Simulation summary

According to MGGAC, ordered Mg0.6Zn0.4O (C2/m) (+1.5% biaxial strain in the (010) plane) has a computed band gap Eg of 3.4 eV.
According to r²SCAN, Ba2CaLaSb2 (P-4m2) (on the lattice of Ba2CaScSb2) (remark: without LO-TO splitting) has a highest phonon wavenumber at q = 0 (without LO–TO splitting) of 169 cm⁻¹.
According to PET-OMat-S (machine-learned potential), Rb2TlI3 (Immm) (-1.5% biaxial strain in the (001) plane) has a frequency of the lowest Γ-point optical mode (negative values denote imaginary frequencies) of 26.34 cm⁻¹.
According to HSE, Zn3CdS2Se2 (Cm) has a computed band gap Eg of 2.4 eV.
According to PET-MAD-S 1.6 (machine-learned potential), Zn2Si (Fm-3m) (+2% biaxial strain in the (001) plane) (remark: without LO-TO splitting) has a highest phonon wavenumber at q = 0 (without LO–TO splitting) of 212 cm⁻¹.
According to BLYP+U, KHfF5 (Immm) has a bulk modulus B0 of 26 GPa.
According to r²SCAN, MgCdZn4Se2Te4 (C222) (+1.2% shear strain between [100] and [010]) has a frequency of the lowest Γ-point optical mode (negative values denote imaginary frequencies) of 43.10 cm⁻¹, a mean clamped-ion dielectric constant of 6.883 and an isotropically averaged refractive index n(λ → ∞) of 2.624.
At the HSE level, La2CoNiSe6 (R-3) shows a computed band gap Eg of 0.0 eV.